## slab of Si(100)-(2×1) with each dimer atom capped by one H and 5.1 caps per nm² subsequently exchanged for Br, recoil ejection of SiBr from the surface, single 17.54 eV recoil event, entire SiBr fragment knocked perpendicularly away from the surface, initially held by 3 Si–Si bonds with its Si atom 2.08 Å lower than the highest atom, lateral cell area 1.18 nm², 0 K
r2SCAN molecular dynamics results
net restoring force F acting on the recoiling SiBr at 76.58 fs: 1.00 eV/Å
net restoring force F acting on the recoiling SiBr at 89.65 fs: 0.50 eV/Å
net restoring force F acting on the recoiling SiBr at 102.85 fs: 0.18 eV/Å